Simulation summary

InGaZnO4 with an amorphous structure, In atom (neighbours O at 2.11, 2.14, 2.17, 2.20 and 2.26 Å; nearest metal In at 3.22 Å; 4.85 Å from the defect) at an O vacancy (charge +1; the missing O was bonded to 2 In, 1 Ga and 1 Zn; nearest metals Ga at 1.7 Å, In at 2.4 Å, Zn at 2.6 Å, In at 2.8 Å and Zn at 3.2 Å) / LAK on r2SCAN geometries (remark: not checked against measurements; a learned potential made the glass; the isotropic part lacks core polarization; this form is never the stable one in HSE06) / ¹¹⁵In Fermi contact hyperfine coupling: 86.0 MHz / weakest principal hyperfine coupling to the indium-115 nucleus: 84.0 MHz / ¹¹⁵In hyperfine interaction along the principal axis of second-strongest coupling: 84.0 MHz / principal ¹¹⁵In hyperfine coupling constant of greatest magnitude: 90.0 MHz